Simulation summary

At the PBEsol ΔSCF on r²SCAN+rVV10 geometries level, a surface Al atom (bonded to 3 O, and to O of the adsorbate; 0.3 Å above the adsorbate-free surface's top heavy atom) beside intact adsorbed MoOCl4 on bare α-Al2O3(0001) (coverage 0.73 per nm²) (remark: its lab check passed, but had no case like this; partly dissociated, with a bond stretched by over 18%; its calibration, in a metal, may not carry over; a bond of the surface opens) shows a core-level Al 2p3/2 binding energy (from the vacuum level of the adsorbate-free surface, calibrated to one measured line) of 78.65 eV.